Calculations on MoIr3 in P63/mmc with PBEsol yield a density of states within about 0.2 eV of the Fermi level of 0.583 states/eV per atom.
With HSE06, we obtain for Sc4SbTe4 in #12 (+2% uniaxial deformation along [001], cell otherwise fixed) a density of states within about 0.2 eV of the Fermi level of 0.265 states/eV per atom, an energy relative to the unstrained cell of 2.574 meV/atom and a uniaxial stress, positive in tension of 1.445 GPa.
Calculations on ruthenium carbide (RuC) in #71 (lattice parameters set to RuB values) with LDA yield a density of states within about 0.2 eV of the Fermi level of 0.833 states/eV per atom and a mean Fermi velocity of 3.392 10⁵ m/s.
With LDA, we obtain for V2GaC in P63/mmc (+1% uniaxial strain along [1-100]) a density of states within about 0.2 eV of the Fermi level of 0.575 states/eV per atom.
With r2SCAN, we obtain for In2AlAs3 in #139 a density of states within about 0.2 eV of the Fermi level of 0.467 states/eV per atom.
Calculations on ordered Hf0.25Zr0.75N in #12 (+1.5% uniaxial strain parallel to [100]) with PBEsol yield a density of states within about 0.2 eV of the Fermi level of 0.313 states/eV per atom, an energy relative to the unstrained cell of 2.732 meV/atom and a uniaxial stress, positive in tension of 5.103 GPa.
With v2-sregTM, we obtain for V2CSb in #194 a density of states within about 0.2 eV of the Fermi level of 0.968 states/eV per atom.
With HSEsol, we obtain for Ru3CoNiCu5 in #99 (at a pressure of 8 GPa) a density of states within about 0.2 eV of the Fermi level of 0.434 states/eV per atom, a spin polarisation near the Fermi level of -13.26 % and a largest spin moment on one atom of 2.100 μB.